When ordered Sc0.5Al0.5N (space group P4/mmm) (-1.6% isotropic strain within the (110) plane) is calculated with DFT (PBE), the strain energy Es is 7.588 meV atom⁻¹ and the mean biaxial stress (tension positive) is -7.548 GPa.